When ordered InSe0.5S0.5 in P4/nmm ((2,2) superlattice) is calculated with MACE-MPA-0 (machine-learned potential), the GH is 15.93 GPa, the E_Hill is 39.69 GPa, the Voigt-Reuss-Hill Poisson ratio ν_VRH is 0.245, the aggregate compressional wave velocity VP is 2.865 km s⁻¹, the isotropic aggregate VS is 1.664 km s⁻¹ and the θD^el is 189.1 K. When RbAlAs in C2/m is calculated with PET-OMat-S+D3(BJ) (machine-learned potential), the GH is 19.23 GPa, the E_Hill is 47.80 GPa, the highest zone-center phonon frequency of the computed cell is 321.1 1/cm, the Voigt-Reuss-Hill Poisson ratio ν_VRH is 0.243, the aggregate compressional wave velocity VP is 3.843 km s⁻¹ and the isotropic aggregate VS is 2.239 km s⁻¹. We ran PET-OMat-S (machine-learned potential) on Nb4P2BN in P-6m2 ((2,2) superlattice) and found that its GH is 101.5 GPa, its E_Hill is 260.7 GPa, its Voigt-Reuss-Hill Poisson ratio ν_VRH is 0.283, its aggregate compressional wave velocity VP is 7.029 km s⁻¹, its isotropic aggregate VS is 3.864 km s⁻¹ and its θD^el is 532.2 K. When SnGeSTe in R3m is calculated with MACE-MPA-0 (machine-learned potential), the GH is 14.55 GPa, the E_Hill is 38.31 GPa, the elastic stiffness c11 is 66.63 GPa, the elastic stiffness c12 is 24.27 GPa, the elastic stiffness c13 is 25.74 GPa and the elastic stiffness c33 is 38.88 GPa. When MnZnMo2O8 in P2 ((1,1) superlattice) is calculated with SevenNet-0 (machine-learned potential), the GH is 26.30 GPa, the E_Hill is 73.35 GPa, the highest zone-center phonon frequency of the computed cell is 802.0 1/cm, the Voigt-Reuss-Hill Poisson ratio ν_VRH is 0.395, the aggregate compressional wave velocity VP is 5.395 km s⁻¹ and the isotropic aggregate VS is 2.251 km s⁻¹. When TaNb2In in P2/m ((1,1) superlattice) is calculated with SevenNet-l3i5 (machine-learned potential), the GH is 32.20 GPa, the E_Hill is 90.41 GPa, the Voigt-Reuss-Hill Poisson ratio ν_VRH is 0.404, the aggregate compressional wave velocity VP is 4.414 km s⁻¹, the isotropic aggregate VS is 1.772 km s⁻¹ and the θD^el is 222.0 K. We ran PET-MAD-S 1.6+D3(BJ) (machine-learned potential) on MgSnPAs in Cc and found that its GH is 23.59 GPa, its E_Hill is 62.12 GPa, its Voigt-Reuss-Hill Poisson ratio ν_VRH is 0.317, its aggregate compressional wave velocity VP is 4.707 km s⁻¹, its isotropic aggregate VS is 2.438 km s⁻¹ and its θD^el is 274.1 K. We ran SevenNet-l3i5 (machine-learned potential) on Mg4La6GaSn in Cmmm ((1,1) superlattice) and found that its GH is 9.13 GPa, its E_Hill is 25.31 GPa, its Voigt-Reuss-Hill Poisson ratio ν_VRH is 0.385, its aggregate compressional wave velocity VP is 3.109 km s⁻¹, its isotropic aggregate VS is 1.342 km s⁻¹ and its θD^el is 144.4 K.